Simulation summary

We ran HSE06+D3(BJ) on Br1 N1 Ti1 (space group R$\bar{3}$m) (-2% strain applied along the [11$\bar{2}$0] axis) and found that its lowest zone-center optical phonon frequency (negative if imaginary) is 87.27 1/cm.